When Al(CH2CHCH2)Cl on the Al/Ni-terminated (110) surface of NiAl is calculated with rev-vdW-DF2, the d(Al_ads–Ni_surf), shortest is 2.36 Å, the shortest bond from adsorbate Al to surface Al is 2.84 Å, the d(C_ads–Al_surf), shortest is 2.46 Å, the d(Al–C) in the adsorbate is 2.04 Å, the longest C–C bond in the adsorbed species is 1.45 Å and the d(Al–Cl) in the adsorbate is 2.22 Å.